First-principles data

At the DFT (PBE) level, the LiNiCdIn(110) surface in F-43m (9.0 Å film) shows a mean nearest-neighbour (NN) spacing of 2.703 Å, a slab thickness d between the centres of the outermost atoms of 7.427 Å and a shortest nearest-neighbor distance of 2.622 Å.
At the DFT (PBEsol) level, the KAgTe(100) surface in P4/nmm (9.4 Å film) shows a mean nearest-neighbour (NN) spacing of 2.942 Å, a slab thickness d between the centres of the outermost atoms of 7.349 Å and a shortest nearest-neighbor distance of 2.737 Å.
At the DFT (PBE) level, the Nb2CO(11-20) surface in P-6m2 (6.0 Å film) shows a mean nearest-neighbour (NN) spacing of 2.138 Å, a slab thickness d between the centres of the outermost atoms of 4.270 Å and a shortest nearest-neighbor distance of 2.054 Å.
According to DFT (PBEsol), the ScInN2(110) surface in P4/mmm (11.4 Å film) has a mean nearest-neighbour (NN) spacing of 2.227 Å, a slab thickness d between the centres of the outermost atoms of 9.195 Å and a shortest nearest-neighbor distance of 2.153 Å.
According to DFT (PBE), the (001) surface of CdSb in Pbca (8.7 Å film) has a mean nearest-neighbour (NN) spacing of 2.833 Å, a slab thickness d between the centres of the outermost atoms of 6.478 Å and a shortest nearest-neighbor distance of 2.804 Å.
According to r2SCAN+D3(BJ), a sheet of In5GaSe6 in Cm (2 layers) has a mean nearest-neighbour (NN) spacing of 2.593 Å, an out-of-plane distance between the outermost atoms of 13.82 Å and an average layer spacing d_avg of 8.404 Å.
According to DFT (PBE), the (010) surface of TiVO4 in Cmmm (13.2 Å film) has a mean nearest-neighbour (NN) spacing of 1.874 Å, a slab thickness d between the centres of the outermost atoms of 12.48 Å and a shortest nearest-neighbor distance of 1.786 Å.
According to DFT (PBE), the (001) surface of CoPd in Fd-3m (5.6 Å film) has a mean nearest-neighbour (NN) spacing of 2.475 Å, a slab thickness d between the centres of the outermost atoms of 3.883 Å and a shortest nearest-neighbor distance of 2.285 Å.